compound	space group	case	theory	result
AgLaSr2F8	I4/mmm	-	MS0	calculated band gap 3.81 eV
Cd5S3Te2	I-4m2	under uniaxial strain of -2.25% in the [001] direction	PET-OMAD-S+D3(BJ) (machine-learned potential)	lowest optical phonon at the zone centre (negative if imaginary) 26.57 cm⁻¹